Computed values

PBEsol predicts that monoclinic Hf2 Ir3 Ni4 in C2/m has a crystallographic density Dx of 15.12 g/cm3, a mean NN distance of 2.508 angstrom, an a-axis lattice constant of 5.008 angstrom, a lattice constant b of 8.667 angstrom, a unit-cell parameter c of 6.190 angstrom and an angle between the a and c axes of the conventional cell of 107.2 °. r2SCAN predicts that orthorhombic O8 Ti3 V1 in Immm (+1.5% biaxial strain in the (100) plane) has an a-axis lattice constant of 5.859 angstrom, a lattice constant b of 6.540 angstrom, a unit-cell parameter c of 6.572 angstrom, a crystallographic density Dx of 4.254 g/cm3, a mean NN distance of 1.944 angstrom and a shortest O nearest-neighbour distance of 1.933 angstrom.